With r²SCAN, we obtain for Bi3InMo2O12 (C2/c) an electron mass (at 8° from c) of 1.4 m_e, an electron mass (at 8° from the normal to the bc plane) of 5.8 m_e and an electron mass (along b) of 15 m_e.

With r²SCAN, we obtain for ordered YIn0.25Al0.75 (P4/mmm) an interband ε2 (0.5 eV) of 18, an interband ε2 (0.75 eV) of 15, an interband ε2 (1 eV) of 25, an interband ε2 (1.25 eV) of 33, an interband ε2 (1.5 eV) of 39 and an interband ε2 (2 eV) of 29.

With r²SCAN+U, we obtain for Ba1 F6 Mn1 Sn1 (P3) an elastic constant (C15) of 4.1 GPa.

Calculations on C3H9BF3P (P21/m) with r²SCAN with spin–orbit coupling yield a valence spin splitting of 0.00 meV, a valence spin splitting coefficient α of 0.00 eV Å, a conduction spin splitting of 0.00 meV and a conduction spin splitting coefficient α of 0.00 eV Å.

Calculations on ordered Na0.5Li0.5Te0.5Se1.5 (P2_1/m) with r²SCAN+rVV10 yield a mean Bader charge (Na) of 0.85 e, a mean Bader charge (Li) of 0.88 e, a mean Bader charge (Te) of 0.94 e and a mean Bader charge (Se) of -0.89 e.

Calculations on Ba1 Ga2 Ge1 Mn1 (P4/mmm) with r²SCAN yield an interband ε2 (0.5 eV) of 15, an interband ε2 (0.75 eV) of 17, an interband ε2 (1 eV) of 19, an interband ε2 (1.25 eV) of 22, an interband ε2 (1.5 eV) of 23 and an interband ε2 (2 eV) of 22.

Calculations on Al4 Ir5 Zn1 (P4/mmm) with r²SCAN yield an electrons per atom (filled shells, Ir 5d) of 8.2, a band centre from the Fermi level (filled shells, Ir 5d) of -3.58 eV, an electrons per atom (filled shells, Zn 3d) of 10, a band centre from the Fermi level (filled shells, Zn 3d) of -7.26 eV, an electrons per atom (filled shells, Al 3p) of 2.2 and a band centre from the Fermi level (filled shells, Al 3p) of -5.30 eV.

Calculations on Y6P3TeSe2 (C2/m) with r²SCAN yield a reflectance (450 nm) of 26 %, a reflectance (550 nm) of 21 %, a reflectance (633 nm) of 14 % and a reflectance (650 nm) of 13 %.

Calculations on NaCeClF4 (C2/m) with r²SCAN yield a volume of 18.1 Å³/atom.

Calculations on Au1 Ba4 Br2 Ir1 (P2/m) with r²SCAN+rVV10 yield a formation energy of -1.21 eV/atom.

Calculations on Ir1 Pt1 (R-3m) with r²SCAN yield a plasma frequency of 7.80 eV, a rms Fermi velocity of 5.24 ×10⁵ m/s, a resistivity times mean free path of 4.66 ×10⁻¹⁶ Ω m², a lowest plasma frequency of 6.81 eV, a highest plasma frequency of 8.25 eV and a resistivity times mean free path along best axis of 4.16 ×10⁻¹⁶ Ω m².

Calculations on Ba2US6 (P42/nmc) with r²SCAN+rVV10 yield a band centre from the valence band top (filled shells, S 3p) of -3.39 eV.

With r²SCAN, we obtain for B2 Co5 Zr1 (Immm) a states at the Fermi level per eV per atom of its element (Zr 4d) of 0.48, a states at the Fermi level per eV per atom of its element (Co 3d) of 0.73 and a states at the Fermi level per eV per atom of its element (B 2p) of 0.15.

With r²SCAN+rVV10, we obtain for Cs4HfS4 (I-42m) an electron mass (in the ab plane) of 1.2 m_e and an electron mass (along c) of 0.64 m_e.

With r²SCAN, we obtain for Cr5 Mo11 (Pm) a magnetic moment of 0.02 μB/atom.

With r²SCAN, we obtain for Ni7As (Fm-3m) an interband ε2 (0.5 eV) of 100, an interband ε2 (0.75 eV) of 58, an interband ε2 (1 eV) of 51, an interband ε2 (1.25 eV) of 45, an interband ε2 (1.5 eV) of 35 and an interband ε2 (2 eV) of 24.

Calculations on O10 Pa1 U4 (I4/m) with r²SCAN+U yield an electrons per atom (filled shells, Pa 6d) of 1.5, a band centre from the Fermi level (filled shells, Pa 6d) of -6.65 eV, an electrons per atom (filled shells, Pa 5f) of 1.5, a band centre from the Fermi level (filled shells, Pa 5f) of -4.73 eV, an electrons per atom (filled shells, U 6d) of 1.3 and a band centre from the Fermi level (filled shells, U 6d) of -6.31 eV.

Calculations on Rb2PbCl4 (Pbam) with r²SCAN+rVV10 shifted to the HSE06 gap yield an onset of direct absorption at 1 per μm of 4.68 eV, a computed onset above band gap of 0.49 eV, an onset of direct absorption at 10 per μm of 5.55 eV, a direct absorption at 589 nm of 0.00 per μm and an efficiency of an ideal solar cell 0.5 μm thick by direct absorption of 0.0 %.

With r²SCAN, we obtain for Ga3O3(AsO4) (R3m) a nearest neighbours (As–O) of 1.66 Å and a nearest neighbours (Ga–O) of 1.87 Å.

With r²SCAN, we obtain for Au2 Pd3 Ti2 (C2/m) a states at the Fermi level per eV per atom of its element (Ti 3d) of 1.37, a states at the Fermi level per eV per atom of its element (Pd 4d) of 0.24 and a states at the Fermi level per eV per atom of its element (Au 5d) of 0.11.

Calculations on Br1 La1 O1 (P4/nmm) with r²SCAN yield a quadrupole coupling size (O) of 0.107 MHz, a highest NQR line (O) of 0.032 MHz, a field gradient Vzz (Br) of -2.66 ×10²¹ V/m², a field gradient's asymmetry (Br) of 0.00, a quadrupole coupling size (Br) of 19.8 MHz and a highest NQR line (Br) of 9.91 MHz.

With r²SCAN, we obtain for Ag1 La2 O4 (I4/mmm) a reflectance (450 nm) of 9 %, a reflectance (550 nm) of 7 %, a reflectance (633 nm) of 7 % and a reflectance (650 nm) of 8 %.

With r²SCAN+U, we obtain for Br6 Cs2 In1 Pu1 (P2_1/c) a field gradient Vzz (Cs) of -2.05 ×10²¹ V/m², a field gradient's asymmetry (Cs) of 0.68, a quadrupole coupling size (Cs) of 0.170 MHz, a highest NQR line (Cs) of 0.035 MHz, a field gradient Vzz (In) of 0.80 ×10²¹ V/m² and a field gradient's asymmetry (In) of 0.14.

With r²SCAN, we obtain for Cu1 Se2 Y3 (C2/m) a shear modulus of 36.0 GPa, a Young's modulus of 92.8 GPa, a Poisson ratio of 0.29, a density of 5.66 g/cm³, a hydrostatic bulk modulus of 72.9 GPa and a universal anisotropy index of 1.1.

With r²SCAN+rVV10, we obtain for C18H48GeSi3Sn (R3) a mean Bader charge (Sn) of 1.21 e, a mean Bader charge (Ge) of -0.69 e, a mean Bader charge (Si) of 2.36 e, a mean Bader charge (C) of -0.44 e and a mean Bader charge (H) of 0.01 e.

Calculations on the Mössbauer signal from 119Sn nuclei in Bi2 Sn2 Te5 (P-3m1) with r²SCAN+rVV10 yield an isomer shift against CaSnO3 or SnO2 (Sn) of 3.09 mm/s, a quadrupole splitting (Sn) of 0.38 mm/s, a field gradient Vzz (Sn) of -4.62 ×10²¹ V/m² and a field gradient's asymmetry (Sn) of 0.00.

Calculations on Ca1 Cu1 O7 P2 (P-1) with r²SCAN+U yield an electrons per atom (filled shells, Cu 3d) of 9.2, a band centre from the valence band top (filled shells, Cu 3d) of -3.06 eV, an electrons per atom (filled shells, P 3p) of 1.1, a band centre from the valence band top (filled shells, P 3p) of -5.33 eV, an electrons per atom (filled shells, O 2p) of 5.1 and a band centre from the valence band top (filled shells, O 2p) of -2.93 eV.

Calculations on Li2 Na2 O6 Os1 (P-31m) with r²SCAN yield a computed band gap of 1.59 eV.

Calculations on WFe22B6 (F-43m) with r²SCAN yield a states at Fermi level with spin-orbit coupling of 0.56 per eV per atom and a cohesive energy with spin-orbit coupling of 5.15 eV/atom.

With r²SCAN, we obtain for Cs3 Dy1 F6 (C2/m) an electron effective mass of 0.50 m_e.

Calculations on Ca1 N1 Rh1 (P4/mmm) with r²SCAN yield a mean Bader charge (Ca) of 1.46 e, a mean Bader charge (Rh) of -0.13 e and a mean Bader charge (N) of -1.33 e.

Calculations on the Mössbauer signal from 121Sb nuclei in Ac2 Mn1 S6 Sb1 (P2_1/c) with r²SCAN yield an isomer shift against InSb (Sb) of -5.31 mm/s, a quadrupole coupling (Sb) of -2.57 mm/s, a field gradient Vzz (Sb) of 5.87 ×10²¹ V/m² and a field gradient's asymmetry (Sb) of 0.42.